Calculated properties

r²SCAN predicts that Li4(PO4)F (P21) has a highest longitudinal piezoelectric stress constant of 0.73 C/m², a maximum longitudinal piezoelectric strain coefficient of 8.1 pC/N, a g_33,max of 140.8 mV m/N, a highest piezoelectric charge constant in shear of 10.5 pC/N, a piezoelectric d coefficient for hydrostatic loading of 0.6 pC/N and a maximum thickness-mode coupling k_t² for longitudinal bulk acoustic waves of 7.7 %.
r²SCAN gives KNbWO₆ (P3, #143) a highest longitudinal piezoelectric stress constant of 0.07 C/m², a maximum longitudinal piezoelectric strain coefficient of 1.5 pC/N, a g_33,max of 14.2 mV m/N, a highest piezoelectric charge constant in shear of 3.1 pC/N, a piezoelectric d coefficient for hydrostatic loading of 0.7 pC/N and a maximum thickness-mode coupling k_t² for longitudinal bulk acoustic waves of 0.1 %.
r²SCAN predicts that BiSb(BO₃)₂ (Pc, #7) has a highest longitudinal piezoelectric stress constant of 1.60 C/m², a maximum longitudinal piezoelectric strain coefficient of 35.6 pC/N, a g_33,max of 245.6 mV m/N, a highest piezoelectric charge constant in shear of 55.1 pC/N, a piezoelectric d coefficient for hydrostatic loading of 33.5 pC/N and a maximum thickness-mode coupling k_t² for longitudinal bulk acoustic waves of 23.8 %.